With HSE06+D3(BJ), we obtain for Ta2Se (P4/nmm) (+0.8% [100] uniaxial strain) a density of states within about 0.2 eV of the Fermi level of 0.398 states/eV per atom, an energy relative to the unstrained cell of 0.734 meV/atom and a uniaxial stress, positive in tension of 1.677 GPa. Calculations on AsTe (I4/mmm) with HSEsol yield a density of states within about 0.2 eV of the Fermi level of 0.264 states/eV per atom and a mean Fermi velocity of 14.26 10⁵ m/s. With LDA, we obtain for Zr3SeS2H3Cl3 (Cm) (remark: doubtful: it includes the strain energy of another functional's geometry) an energy of formation of -1.52 eV per atom. Calculations on Mg2Zn4S2TeSe3 (C2) with r2SCAN yield a mean electron mass of 0.18 electron masses. With r2SCAN+D3(BJ), we obtain for TiSn3Se8 (P2/m) (+2.4% [100] uniaxial strain) a density of states within about 0.4 eV of the Fermi level of 0.231 states/eV per atom, an energy relative to the unstrained cell of 4.181 meV/atom and a uniaxial stress, positive in tension of 2.153 GPa. Calculations on IrSF (P3m1) (2 GPa) with GW (G0W0@r2SCAN) yield a calculated smallest direct gap of 3.015 eV. Calculations on Ni5Cu (P4/mmm) (same cell size and shape as Ni5Ag) with PBEsol yield a lowest optical phonon at the zone centre (negative if imaginary) of 97.72 cm⁻¹. With r2SCAN+D3(BJ), we obtain for SbS2 (C2/m) (+0.5% biaxial strain parallel to (001)) a lowest optical phonon at the zone centre (negative if imaginary) of 35.24 cm⁻¹.